With r2SCAN (VASP, relaxed), we obtain for sample 9 of silicon contacted by amorphous Ti0.50Si0.50 with the Si atom at site 2 of plane 1 (adjacent to 5 Ti and 2 Si) replaced by In an E_seg relative to the bulk of -0.795 eV, an electron Schottky barrier shift Δφ_Bn of 0.151 eV and an added volume ΔV from the dopant of 3.66 Å³.